| Crystal | Space group | Method | Bulk modulus [GPa] |
|---|---|---|---|
| MnNb5 | Cmmm, orthorhombic | PET-OMat-S (machine-learned potential) | 181 |
| FeO4 | I-42m, tetragonal | HSE06+D3 | 5 |
| ordered Hf0.5Ti0.5CoGe2 | P4mm, tetragonal | DFT (r2SCAN) | 140 |
| SSnTe | P2/m, monoclinic | r²SCAN+rVV10 | 30 |